First-principles data

At the r²SCAN level, Al-site Gd in monoclinic Al$_7$BN$_8$ (Cm) (an ordered alloy, on the 4b site with 4 N neighbours at a mean 1.90 Å) shows a distance from the Gd atom to its nearest neighbour, N (charge +2) of 2.16 Å, a displacement of the Gd atom from the lattice site (charge +2) of 0.78 Å, a distance from the Gd atom to its nearest neighbour, N (charge 0) of 2.15 Å, a displacement of the Gd atom from the lattice site (charge 0) of 0.06 Å, a distance from the Gd atom to its nearest neighbour, N (charge -1) of 2.20 Å and a displacement of the Gd atom from the lattice site (charge -1) of 0.11 Å.

At the HSE06 level, Si-site Gd in alpha-trisilicon tetranitride (P31c) (on the 6c site with 4 N neighbours at a mean 1.74 Å) shows a distance from the Gd atom to its nearest neighbour, N (charge -3) of 2.14 Å and a displacement of the Gd atom from the lattice site (charge -3) of 0.36 Å.